Crystal & Space group & Case & Theory & Computed energy gap [eV] \\
\hline
Cu2Rh & P-3m1, #164 & lattice fixed to that of RhCo2 & r2SCAN+rVV10 & 0.00 \\